DFT results

[r2SCAN+rVV10] amorphous Sb14Te86 (remark: a learned potential made the glass): constant-volume specific heat (harmonic approximation, 500 K) = 0.195 J/g·K, constant-volume specific heat (harmonic approximation, 600 K) = 0.196 J/g·K